Computed values

At the r2SCAN+rVV10 level, C₁₂H₁₁ClN₄O (#2) shows a CBM effective mass of 12.00 mₑ.

According to r2SCAN+rVV10, K₂As₂P (#69) has a CBM effective mass of 0.72 mₑ.

At the r²SCAN level, B₆As (#166) shows a CBM effective mass of 0.34 mₑ.

According to r2SCAN+rVV10, CsTbCdCl₆ (#149) has a CBM effective mass of 0.85 mₑ.

At the r2SCAN+U level, BaTi₆O₁₂ (#2) shows a CBM effective mass of 5.40 mₑ.

According to r²SCAN, SrTa2N4 (Cmcm) has a CBM effective mass of 0.49 mₑ.

At the r²SCAN level, K₃CeSc₂S₆ (#12) shows a CBM effective mass of 0.96 mₑ.

According to r2SCAN+rVV10, C₅H₁₃NO₇ (#4) has a CBM effective mass of 5.50 mₑ.

According to r²SCAN, CsTiF₅ (#71) has a CBM effective mass of 5.20 mₑ.

According to r2SCAN+rVV10, UCl₃·6H₂O (#13) has a CBM effective mass of 0.63 mₑ.

At the r2SCAN+rVV10 level, SrH2Br4 (I-42d) shows a CBM effective mass of 1.30 mₑ.

According to r2SCAN+U+rVV10, CoU₂F₁₀·8H₂O (#14) has a CBM effective mass of 19.00 mₑ.

At the r²SCAN level, Lu₂O₂(CO₃) (#63) shows a CBM effective mass of 1.30 mₑ.

At the r2SCAN+U+rVV10 level, Cr₂MoO₈ (#8) shows a CBM effective mass of 4.00 mₑ.

According to r2SCAN+U, CaAcMo₂O₈ (#82) has a CBM effective mass of 2.50 mₑ.

At the r²SCAN level, Pr₂Ti₃O₈Cl₂ (#60) shows a CBM effective mass of 15.00 mₑ.